Calculations on double perovskite RhZnLa₂O₆ with r2SCAN meta-GGA yield a theoretical direct band gap of 0.21 eV.

With r²SCAN's harmonic phonons, and in part a learned potential's expansion of a structure that it relaxed and DFT didn't, we obtain for chromatite (CrCaO₄) a ΔEg(ZPR) with r²SCAN phonons of -494 meV, a zero-point plus thermal band-gap renormalisation at 300 K (r²SCAN phonons) of -617 meV and a band gap temperature coefficient near 300 K (r2SCAN phonons) of -0.736 meV/K.